Computed values

compound	case	functional	remark	thermochemical reaction threshold ΔE(0 K) [eV]
gas-phase dissociative ionization e⁻ + MnCp(CO)(NH3) → Mn(CO)(NH3) + Cp⁺ + 2 e⁻	-	PBE0-D3(BJ)//ωB97X-D3(BJ)	not checked against measurements; a ground state's spin is unsure	11.53
gas-phase dissociative ionization e⁻ + Cu(thd)2 → Cu(thd) + thd⁺ (rearranged) + 2 e⁻	thd: 2,2,6,6-tetramethyl-3,5-heptanedionato	r2SCAN-D4//ωB97X-D3(BJ)	not checked against measurements	9.73
NiPr2⁻ + SeH fragmentation channel in DEA to gaseous SeH(NiPr2)	-	ωB97M-V//ωB97X-D3(BJ)	not checked against measurements	1.16
gas-phase dissociative ionization e⁻ + Y(NH2)(NMe2)2 → Y(NMe2)2 + NH2⁺ + 2 e⁻	-	ωB97M-V//ωB97X-D3(BJ)	not checked against measurements	15.33
gas-phase dissociative ionization e⁻ + BCl2(OPh) → BCl2 + OPh⁺ + 2 e⁻	-	CCSD(T)//ωB97X-D3(BJ)	not checked against measurements	13.53
gas-phase dissociative ionization e⁻ + SH(NMe2) → SH + NMe2⁺ (rearranged) + 2 e⁻	-	PBE0-D3(BJ)//ωB97X-D3(BJ)	not checked against measurements	8.32
gas-phase dissociative electron attachment e⁻ + AsCl2(OiPr) → AsCl(OiPr) + Cl⁻	-	B2GP-PLYP-D3(BJ)//ωB97X-D3(BJ)	not checked against measurements	-0.15
the gas-phase dissociative electron attachment e⁻ + Hf(NMe2)3(O2CH) → Hf(NMe2)3⁻ + O2CH	-	PBE0-D3(BJ)//ωB97X-D3(BJ)	not checked against measurements	5.58
gas-phase ion-pair formation e⁻ + LaCl2(OtBu) → LaCl(OtBu)⁺ + Cl⁻ + e⁻	-	B2GP-PLYP-D3(BJ)//ωB97X-D3(BJ)	not checked against measurements	6.95
gas-phase dissociative electron attachment e⁻ + PMe2(NiPr2) → PMe(NiPr2)⁻ + CH3	-	ωB97M-V//ωB97X-D3(BJ)	not checked against measurements	2.43
gas-phase dissociative ionization e⁻ + MnCp(CO)(OH2) → MnCp(CO) + H2O⁺ + 2 e⁻	-	B2GP-PLYP-D3(BJ)//ωB97X-D3(BJ)	not checked against measurements; a ground state's spin is unsure; spin-contaminated	12.80
gas-phase dissociative electron attachment e⁻ + ScH(iPr)2 → Sc(iPr)2⁻ (rearranged) + H	-	PBE0-D3(BJ)//ωB97X-D3(BJ)	not checked against measurements	2.52